First-principles data

At the r²SCAN level, Ca6CuPd2Au3 (Cmmm) shows an atomic volume of 22.6 Å3/atom. At the PBEsol level, silicon replacing gallium (Si_Ga) in IrGa4Al (I4/mcm) (1 in 16) (remark: doubtful) shows a mean density of states in a window of roughly ±0.4 eV centred on E_F of 0.359 states/eV per atom. At the HSE12s level, the (101) surface of RbMnP (P4/nmm) (14.5 Å film) shows a net magnetic moment μ of 1.50 Bohr magnetons per atom. At the r²SCAN level, ruthenium replacing cobalt (Ru_Co) in VIrCo (P63/mmc) (1 in 12) shows an a-axis lattice constant of 4.054 Å, a c lattice constant of 5.234 Å, a ⟨d⟩ from the doped site to its 11 NNs of 2.613 Å and a lattice volume change on a per-atom basis of 1.005 %. At the PBEsol level, the (100) facet of Ba5Mg (C2/m) (20.5 Å film) shows a mean density of states in a window of roughly ±0.2 eV centred on E_F of 1.562 states/eV per atom. At the r²SCAN level, Y3ScAg2 (P4/mmm) shows a mean density of states in a window of roughly ±0.2 eV centred on E_F of 0.972 states/eV per atom. At the PET-OMat-S (machine-learned potential) level, Mn3Fe3Ni4 (P4/mmm) (remark: without LO-TO splitting) shows an ω_max(Γ) of 273 cm-1. According to r²SCAN, FePt5Zn4 (P4/mmm) has a net magnetic moment μ of 0.37 Bohr magnetons per atom.